According to r2SCAN, Pb substituting for In in Au4InBi in Cmcm (25% Pb) has a lattice constant a of 3.840 Å, a unit cell dimension b of 19.10 Å, a mean dopant–neighbour distance over the 6 closest atoms of 3.001 Å and a volume change per atom of 1.110 %.

At the r2SCAN level, a boron substitutional on carbon (BC) (6-fold site) in rhombohedral Al8C3N4 in R-3m (on 1 of 9 sublattice sites) shows a lattice constant a of 3.228 Å, a unit-cell parameter c of 55.15 Å, a mean dopant–neighbour distance over the 6 closest atoms of 2.105 Å and a volume change per atom of 0.515 %.

According to r2SCAN+rVV10, NbSnPt2S8 in C2/m has a lattice constant a of 22.84 Å, a unit cell dimension b of 3.533 Å and a unit-cell parameter c of 6.281 Å.

According to PBEsol, a vanadium substitutional on uranium in cubic K4BaU3O12 in Im-3m (on 1 of 6 sublattice sites) has a lattice constant a of 8.700 Å, a mean dopant–neighbour distance over the 2 closest atoms of 1.767 Å and a volume change per atom of -2.861 %.

According to r2SCAN, an antimony substitutional on selenium (SbSe) in tetragonal Cu2PdGeSe4 in I-42m (on 1 of 16 sublattice sites) has a lattice constant a of 5.705 Å, a unit-cell parameter c of 10.78 Å, a mean dopant–neighbour distance over the 4 closest atoms of 2.585 Å and a volume change per atom of 0.941 %.

At the r2SCAN level, an arsenic substitutional on germanium (AsGe) in trigonal Sn2GeSi9 in P3m1 (on 1 of 4 sublattice sites) shows a lattice constant a of 3.970 Å, a unit-cell parameter c of 19.78 Å, a mean dopant–neighbour distance over the 4 closest atoms of 2.560 Å and a volume change per atom of 0.003 %.

According to r2SCAN, Mg2HgZn2Se5 in Cm has a lattice constant a of 7.181 Å, a unit cell dimension b of 4.146 Å and a unit-cell parameter c of 17.25 Å.

At the r2SCAN level, Yb substituting for Ca in SrCaO4 in C2 (1 in 9) shows a lattice constant a of 6.986 Å, a unit cell dimension b of 3.736 Å, a unit-cell parameter c of 7.235 Å, a mean dopant–neighbour distance over the 8 closest atoms of 2.392 Å and a volume change per atom of 0.085 %.